According to DFT-r2SCAN, Sn2SiGe2 (space group R3m) has a unit-cell edge length a of 4.231 Å, a c-axis length of 52.23 Å, a mass density of 5.054 g/cm^3, a mean nearest-neighbour distance of 2.541 Å, a minimum first-shell coordination distance d_min of Sn of 2.585 Å and a longest Sn bond length in the first coordination shell of 2.814 Å.

According to DFT-PBEsol, TiV2Cr (space group P4/mmm) has a near-Fermi-level density of states (DOS, window half-width ≈ 0.2 eV) of 1.580 states/eV per atom and a mean magnitude of the group velocity on the Fermi surface of 2.902 10⁵ m/s.

According to sX-LDA, InAl7N5AsP2 (space group Pm, #6) (-2% uniaxial strain along [010]) has a theoretical VBM–CBM gap of 0.00 eV.

At the DFT-HSE06 level, In4BP5 (space group R3m, #160) shows a cell volume per atom of 22.9 Å³ per atom.